Computed values

* GaIr3 [P4/mmm, No. 123]: SevenNet-l3i5 (machine-learned potential) G_VRH 68.61 GPa, VRH Young's modulus 189.8 GPa, C11 415.5 GPa, C12 157.1 GPa, C13 237.9 GPa, C33 334.6 GPa
* IrMoPd2 [Cmcm, No. 63]: PET-OMAD-S (machine-learned potential) G_VRH 100.5 GPa, VRH Young's modulus 267.3 GPa, highest Γ-point phonon frequency of the simulation cell 227.9 cm^-1, alloy formation enthalpy from the P63/mmc parent compounds MoIr3 and MoPd3 43.29 meV per atom, Poisson's ratio (Voigt–Reuss–Hill average) 0.330, aggregate compressional wave velocity VP 5.245 km/s
* NaLiAl2O4 [R-3m], 1 + 1 superlattice: PET-MAD-S 1.6 (machine-learned potential) G_VRH 113.3 GPa, VRH Young's modulus 269.6 GPa, C11 379.9 GPa, C12 85.36 GPa, C13 30.67 GPa, C33 277.4 GPa
* K2MgNa2P4Zn3 [Fmm2, No. 42]: PET-MAD-S 1.6 (machine-learned potential) G_VRH 21.77 GPa, VRH Young's modulus 52.60 GPa, highest Γ-point phonon frequency of the simulation cell 346.7 cm^-1, alloy formation enthalpy from the P4mm parent compounds KNaMg2P2 and KNaZn2P2 -2.61 meV per atom, Poisson's ratio (Voigt–Reuss–Hill average) 0.208, aggregate compressional wave velocity VP 4.431 km/s
* IrPdSi2 [Pmc2_1, No. 26]: PET-OMat-S (machine-learned potential) G_VRH 79.81 GPa, VRH Young's modulus 208.2 GPa, Poisson's ratio (Voigt–Reuss–Hill average) 0.304, aggregate compressional wave velocity VP 5.333 km/s, transverse wave speed cT in a polycrystalline solid 2.828 km/s, Debye temperature from elastic constants 383.6 K
* Hg2SeTe4Zn3 [R3m, No. 160]: PET-OMAD-S+D3(BJ) (machine-learned potential) G_VRH 16.58 GPa, VRH Young's modulus 44.95 GPa, C11 77.96 GPa, C12 39.14 GPa, C13 35.89 GPa, C33 90.26 GPa
* Cl2F4K2Ti [C2/m, No. 12]: GGA-PBEsol G_VRH 9.75 GPa, VRH Young's modulus 24.90 GPa, highest Γ-point phonon frequency of the simulation cell 590.8 cm^-1, Poisson's ratio (Voigt–Reuss–Hill average) 0.277, aggregate compressional wave velocity VP 3.475 km/s, transverse wave speed cT in a polycrystalline solid 1.929 km/s
* HgO6Si2Zn [R3, No. 146]: SevenNet-l3i5+D3(BJ) (machine-learned potential) G_VRH 95.23 GPa, VRH Young's modulus 252.4 GPa, C11 450.0 GPa, C12 204.0 GPa, C13 129.2 GPa, C33 368.8 GPa
* Mg4SSeTe2 [P3m1, No. 156]: PET-OMAD-S (machine-learned potential) G_VRH 12.37 GPa, VRH Young's modulus 33.71 GPa, C11 59.12 GPa, C12 34.68 GPa, C13 30.03 GPa, C33 60.04 GPa
* Al7GaSr2 [P-4m2, No. 115]: SevenNet-0 (machine-learned potential) G_VRH 13.46 GPa, VRH Young's modulus 36.96 GPa, C11 65.77 GPa, C12 29.00 GPa, C13 44.63 GPa, C33 80.31 GPa
* Mg4Se2SnTe3 [R3m, No. 160]: PET-OMAD-S (machine-learned potential) G_VRH 29.73 GPa, VRH Young's modulus 74.91 GPa, C11 87.68 GPa, C12 31.27 GPa, C13 35.52 GPa, C33 88.04 GPa
* AlAs2Ga5P4 [P3m1, No. 156]: GFN1-xTB (tight binding) G_VRH 30.39 GPa, VRH Young's modulus 77.51 GPa, C11 89.66 GPa, C12 33.12 GPa, C13 34.84 GPa, C33 144.8 GPa
* As2CsKO4 [C2, No. 5]: SevenNet-0 (machine-learned potential) G_VRH 10.58 GPa, VRH Young's modulus 27.89 GPa, Poisson's ratio (Voigt–Reuss–Hill average) 0.318, aggregate compressional wave velocity VP 3.239 km/s, transverse wave speed cT in a polycrystalline solid 1.673 km/s, Debye temperature from elastic constants 201.6 K
* Cu4NbPd [F-43m, No. 216]: PET-OMat-S (machine-learned potential) G_VRH 73.68 GPa, VRH Young's modulus 192.1 GPa, C11 258.5 GPa, C12 114.9 GPa, C44 74.94 GPa, Poisson's ratio (Voigt–Reuss–Hill average) 0.303
* AlAu2Zr [P6_3/mmc, No. 194]: PET-OMat-S (machine-learned potential) G_VRH 43.86 GPa, VRH Young's modulus 118.5 GPa, C11 183.8 GPa, C12 112.9 GPa, C13 98.74 GPa, C33 205.7 GPa
* BaBrO6RbSr [R3m, No. 160]: MACE-MPA-0 (machine-learned potential) G_VRH 22.68 GPa, VRH Young's modulus 58.46 GPa, Poisson's ratio (Voigt–Reuss–Hill average) 0.289, aggregate compressional wave velocity VP 4.126 km/s, transverse wave speed cT in a polycrystalline solid 2.248 km/s, Debye temperature from elastic constants 284.9 K
* Cd3S3SeSn [R3m, No. 160]: r²SCAN G_VRH 31.98 GPa, VRH Young's modulus 83.69 GPa, C11 115.4 GPa, C12 52.32 GPa, C13 52.81 GPa, C33 108.8 GPa
* Rh6TaV [P4/mmm, No. 123]: PET-MAD-S 1.6 (machine-learned potential) G_VRH 139.1 GPa, VRH Young's modulus 348.7 GPa, C11 442.9 GPa, C12 100.3 GPa, C13 167.0 GPa, C33 366.2 GPa
* Au4PdSn [C2/m, No. 12]: SevenNet-l3i5 (machine-learned potential) G_VRH 10.12 GPa, VRH Young's modulus 29.47 GPa, Poisson's ratio (Voigt–Reuss–Hill average) 0.457, aggregate compressional wave velocity VP 2.893 km/s, transverse wave speed cT in a polycrystalline solid 0.817 km/s, Debye temperature from elastic constants 104.9 K
* Cu2HgSe4Si [I-42m, No. 121]: PET-OMAD-S (machine-learned potential) G_VRH 22.93 GPa, VRH Young's modulus 61.74 GPa, C11 87.83 GPa, C12 59.80 GPa, C13 57.77 GPa, C33 77.60 GPa
* Y3IrZn2 [P4/mmm]: MACE-MPA-0 (machine-learned potential) G_VRH 35.81 GPa, VRH Young's modulus 92.61 GPa, C11 120.5 GPa, C12 66.65 GPa, C13 55.06 GPa, C33 89.17 GPa
* SrPbNb2O8 [C2/m]: SevenNet-0 (machine-learned potential) G_VRH 19.60 GPa, VRH Young's modulus 51.06 GPa, Poisson's ratio (Voigt–Reuss–Hill average) 0.302, aggregate compressional wave velocity VP 3.846 km/s, transverse wave speed cT in a polycrystalline solid 2.047 km/s, Debye temperature from elastic constants 259.8 K
* Hg2Zn4TeSSe4 [C2]: PET-OMat-S+D3(BJ) (machine-learned potential) G_VRH 21.42 GPa, VRH Young's modulus 56.96 GPa, highest Γ-point phonon frequency of the simulation cell 293.2 cm^-1, alloy formation enthalpy from the Imm2 parent compounds HgZn2SSe2 and HgZn2TeSe2 0.143 meV per atom, Poisson's ratio (Voigt–Reuss–Hill average) 0.330, aggregate compressional wave velocity VP 3.664 km/s
* Al7P3As2Sb2 [R3m]: GGA-PBEsol G_VRH 37.52 GPa, VRH Young's modulus 95.55 GPa, C11 126.9 GPa, C12 44.17 GPa, C13 37.76 GPa, C33 139.7 GPa